First-principles data

C at the Σ17 (530)[001] symmetric tilt grain boundary in bcc Mo, one solute atom per 0.87 nm² by RPBE (remark: the same calculation in r2SCAN missed its lab check) => segregation energy at the most stable site, relative to an interstitial site in bulk Mo (negative = favorable segregation) -2.02 eV